DFT results

[rev-vdW-DF2] MoF₅ adsorbate on Mo(111) (remark: this method missed its lab check on binding energies; some starts fell apart, so it may be short-lived): G_ads (harmonic), 10 Pa, 200 °C = -3.45 eV, G_ads (harmonic), 10 Pa, 300 °C = -3.15 eV, G_ads (harmonic), 10 Pa, 400 °C = -2.85 eV
[optB88-vdW//rev-vdW-DF2] Ru(C6H6)(tmm) adsorbed on Ru(0001), tmm: trimethylenemethane (remark: the same calculation in rev-vdW-DF2 missed its lab check on binding energies): G_ads (harmonic), 10 Pa, 200 °C = -0.42 eV, G_ads (harmonic), 10 Pa, 300 °C = -0.17 eV, G_ads (harmonic), 10 Pa, 400 °C = 0.08 eV
[optB88-vdW//rev-vdW-DF2] MoOCl₂ adspecies on the Si termination of tetragonal MoSi₂(112) (remark: the same calculation in rev-vdW-DF2 missed its lab check on binding energies; some starts fell apart, so it may be short-lived): G_ads (harmonic), 10 Pa, 200 °C = -2.48 eV, G_ads (harmonic), 10 Pa, 300 °C = -2.18 eV, G_ads (harmonic), 10 Pa, 400 °C = -1.88 eV